Q: What does r2SCAN+rVV10 give for C18H16O4S2 [P-1]?
A: The energy above hull is 241 meV/atom, the cohesive energy is 4.99 eV/atom and the density is 1.61 g/cm³.

Q: What does HSE06 hybrid DFT give for Cu2MnSnTe2Se2 [C2]?
A: The calculated least direct gap is 0.81 eV and the calculated band gap with spin-orbit coupling is 0.77 eV.

Task: estimate the r2SCAN meta-GGA result for the 119Sn Mössbauer spectrum of SnPd₂Ca₂ [Immm].
Answer: isomer shift against CaSnO3 or SnO2 (Sn) 1.73 mm/s, quadrupole splitting (Sn) -0.22 mm/s, field gradient Vzz (Sn) 2.40 ×10²¹ V/m² and field gradient's asymmetry (Sn) 0.73

Task: estimate the r2SCAN meta-GGA result for Rb₂NbI₆O₁₈ [R3̄].
Answer: mean Bader basin volume (Rb) 25.5 Å³, mean Bader basin volume (Nb) 10.2 Å³, mean Bader basin volume (I) 17.0 Å³ and mean Bader basin volume (O) 15.7 Å³

Task: estimate the r2SCAN meta-GGA result for AlAu₁₁Ca [C2/m].
Answer: plasma frequency 5.09 eV, rms Fermi velocity 8.33 ×10⁵ m/s, resistivity times mean free path 16.7 ×10⁻¹⁶ Ω m², lowest plasma frequency 4.33 eV, highest plasma frequency 5.70 eV and resistivity times mean free path along best axis 13.6 ×10⁻¹⁶ Ω m²

Task: estimate the r2SCAN+rVV10 result for Sn₂MgSe₄ [C2/m].
Answer: hole mass (along b) 0.27 m_e, hole mass (at 9° from a) 0.78 m_e and hole mass (at 9° from the normal to the ab plane) 1.8 m_e

Q: What does r2SCAN meta-GGA give for Sr2PdCu3Ga4 [P-4m2]?
A: The elastic constant (C11) is 112 GPa, the elastic constant (C12) is 32.5 GPa, the elastic constant (C13) is 65.2 GPa, the elastic constant (C33) is 93.8 GPa, the elastic constant (C44) is 35.4 GPa and the elastic constant (C66) is 22.7 GPa.

Task: estimate the r2SCAN meta-GGA result for Pa7Te [Fm-3m].
Answer: states at Fermi level with spin-orbit coupling 1.40 per eV per atom